Simulation summary

V_O–N complex near the a-Al2O3/β-Ga2O3(-201) interface, depth in a-Al2O3 = 0.7 Å, relative to interface 2
functional: TASK
remark: one site in one model; the same calculation in HSE06 missed its lab check
(0/-1) defect level above EV of β-Ga2O3: 1.71 eV

Si(110) with a single hydrogen atom chemisorbed on each first-layer silicon atom, etch step Br2(g) → Br (on a further Si) + Br (on the site's own Si), with the surface's Si-Si parted, and Si-H formed (the first reaction of Br2 near the Si-H end group's bond of (*Si)(*SiH)2SiH), lateral cell size: 1.25 nm²
functional: HSE06-D3(BJ)//r2SCAN+rVV10
remark: its k-points omit Γ, so the gap may be too wide
calculated band gap of the thin slab before the reaction step, including surface states: 2.51 eV
slab HOMO energy vs. vacuum before the reaction step: -5.54 eV
energy of the lowest unoccupied state of the initial slab, referenced to vacuum: -3.03 eV
calculated electronic band gap of the thin slab in the transition structure, with surface states included: 1.85 eV
calculated electronic gap of the thin slab model with surface-bound products, counting surface states: 1.63 eV

tetragonal niobium nitride Nb4N3 [I4/mmm], solute Mg atoms, rich limits from the elemental reference phases or the onset of spontaneous vacancy formation, neglecting secondary compound phases
functional: PBEsol on r2SCAN geometries
remark: not checked against measurements
activation energy for interstitial diffusion at equilibrium under Nb-rich conditions, referenced to the most stable site: 8.95 eV
activation energy for interstitial diffusion at equilibrium under N-rich conditions, referenced to the most stable site: 10.99 eV

pristine amorphous InGaZnO4, reaction N2H4 → NHNH2* + H* (dissociative adsorption), computational cell spanning 1.16 nm^2
functional: HSE06-D3(BJ)//r2SCAN+rVV10
remark: one patch of a glass that a learned potential made
calculated thin-slab band gap including surface states before the reaction: 2.99 eV
slab HOMO energy vs. vacuum before reaction: -8.03 eV
E_LUMO of the slab vs. vacuum (before the step): -5.04 eV
calculated thin-slab band gap with surface states for the activated complex: 3.13 eV
calculated E_gap (thin slab, incl. surface states, products adsorbed): 2.93 eV